At the HISS level, Mo2Zr3HfSi4 (Amm2) shows an average DOS within approximately ±0.4 eV of the Fermi level of 0.252 states/eV per atom and an E_mix (ref. Hf2MoSi2 and Zr2MoSi2, both P4/mbm) of -0.192 meV atom⁻¹. According to optB88-vdW, a neutral Ru-on-Pd antisite defect (Ru_Pd) (5-fold site) in RuPd3La2Ge4 (P-4m2) (cell size N_atoms = 30) has an average DOS within approximately ±0.4 eV of the Fermi level of 0.535 states/eV per atom. At the rev-vdW-DF2 level, an Au-on-Pt substitution (Au_Pt) in SnPtTi6 (Pm-3) (1 of 4 replaced) shows an average DOS within approximately ±0.4 eV of the Fermi level of 1.189 states/eV per atom. According to DFT-HSE06, a neutral O interstitial defect (O_i) in AlNb2HfC2 (P63/mmc) (cell size N_atoms = 48) has an average DOS within approximately ±0.4 eV of the Fermi level of 0.249 states/eV per atom. At the DFT-HSE06 level, a neutral Co-on-Cu antisite defect (Co_Cu) in CuCo4Nb (F-43m) (cell size N_atoms = 24) shows an average DOS within approximately ±0.4 eV of the Fermi level of 0.380 states/eV per atom, a DOS spin polarization near E_F of -18.48 %, a net magnetic moment of the simulation cell (spin only) of 25.92 μ_B and a maximum spin magnetic moment on a single atom of 2.017 μ_B. According to DFT-PBEsol, a Sn-on-Al substitution (Sn_Al) (site 1 of 2) in AlGaMn (Amm2) (1 of 12 replaced) has an average DOS within approximately ±0.4 eV of the Fermi level of 0.545 states/eV per atom, a DOS spin polarization near E_F of -0.77 %, a net magnetic moment of the simulation cell (spin only) of 14.46 μ_B and a maximum spin magnetic moment on a single atom of 1.405 μ_B. According to DFT-PBEsol, a Ni-on-Cu substitution (Ni_Cu) in Zn2Cu2Sr3As4 (P-3m1) (1 of 6 replaced) has an average DOS within approximately ±0.4 eV of the Fermi level of 0.122 states/eV per atom. At the DFT-r2SCAN level, a Ga-on-Si substitution (Ga_Si) in PdCoSi (P4/nmm) (1 of 8 replaced) shows an average DOS within approximately ±0.4 eV of the Fermi level of 0.518 states/eV per atom and a maximum spin magnetic moment on a single atom of 1.379 μ_B. According to optB88-vdW, a Bi-on-Zr substitution (Bi_Zr) (site 3 of 7) in TaZr7C4N4 (Pm) (1 of 21 replaced) has an average DOS within approximately ±0.4 eV of the Fermi level of 0.310 states/eV per atom. At the DFT (LDA) level, a W-on-Hf substitution (W_Hf) in Ni9Hf2Mg (P4/mmm) (1 of 8 replaced) shows an average DOS within approximately ±0.4 eV of the Fermi level of 0.853 states/eV per atom, a DOS spin polarization near E_F of -2.42 %, a net magnetic moment of the simulation cell (spin only) of 0.491 μ_B and a maximum spin magnetic moment on a single atom of 0.048 μ_B. At the DFT-PBEsol level, a neutral C interstitial in SrPtGa (P-6m2) (24-atom cell) shows an average DOS within approximately ±0.4 eV of the Fermi level of 0.622 states/eV per atom. According to r2SCAN+rVV10, Bi substituting for V in MoVSe3Te (P3m1) (1 in 4) has an average DOS within approximately ±0.4 eV of the Fermi level of 0.337 states/eV per atom, a DOS spin polarization near E_F of 20.29 %, a net magnetic moment of the simulation cell (spin only) of 3.035 μ_B and a maximum spin magnetic moment on a single atom of 1.335 μ_B. At the DFT-PBEsol level, a neutral Cu-on-Al antisite defect (Cu_Al) in Al2CuRh (Fm-3m) (cell size N_atoms = 32) shows an average DOS within approximately ±0.4 eV of the Fermi level of 0.369 states/eV per atom. At the r2SCAN-L level, a Nb-on-Zr substitution (Nb_Zr) in In9Zr2 (P-3m1) (1 of 6 replaced) shows an average DOS within approximately ±0.4 eV of the Fermi level of 0.436 states/eV per atom. At the r2SCAN+rVV10 level, W2Ta2SSe7 (P3m1) shows an average DOS within approximately ±0.4 eV of the Fermi level of 0.346 states/eV per atom. According to DFT-HSE06, Hf4Sb2AsP (P-3m1) (remark: doubtful) has an average DOS within approximately ±0.4 eV of the Fermi level of 0.199 states/eV per atom. At the DFT-r2SCAN level, a neutral Fe vacancy (V_Fe) in Fe2YBSi (I4mm) (cell size N_atoms = 25) shows an average DOS within approximately ±0.4 eV of the Fermi level of 0.544 states/eV per atom, a DOS spin polarization near E_F of -10.62 %, a net magnetic moment of the simulation cell (spin only) of 16.7 μ_B and a maximum spin magnetic moment on a single atom of 2.247 μ_B. At the r2SCAN+SOC level, a Si-on-As substitution (Si_As) (3-fold site) in PtBa2As2 (C2/m) (1 of 12 replaced) shows an average DOS within approximately ±0.4 eV of the Fermi level of 0.387 states/eV per atom. According to optB88-vdW, YRh7 (Fm-3m) has an average DOS within approximately ±0.4 eV of the Fermi level of 1.058 states/eV per atom. At the DFT-HSE06 level, a neutral O vacancy (Vac_O) (site 3 of 3) in VTiSrO5 (C2/c) (cell size N_atoms = 32) shows an average DOS within approximately ±0.4 eV of the Fermi level of 0.001 states/eV per atom and a net magnetic moment of the simulation cell (spin only) of 6 μ_B. According to DFT-r2SCAN, In4AgCu3Zr2Hf2Mg4 (Cmm2) (remark: doubtful) has an average DOS within approximately ±0.4 eV of the Fermi level of 0.429 states/eV per atom. According to AM05, a Si-on-Ga substitution (Si_Ga) in Ga2ZnSc3 (P4/mmm) (1 of 8 replaced) has an average DOS within approximately ±0.4 eV of the Fermi level of 0.586 states/eV per atom. At the rev-vdW-DF2 level, Zn6CoIr (Pmm2) shows an average DOS within approximately ±0.4 eV of the Fermi level of 0.433 states/eV per atom. At the DFT (LDA) level, Sn substituting for Mn in B2 NiMn (Pm-3m) (1 in 16) shows an average DOS within approximately ±0.4 eV of the Fermi level of 0.700 states/eV per atom, a DOS spin polarization near E_F of -39.56 % and a maximum spin magnetic moment on a single atom of 3.771 μ_B.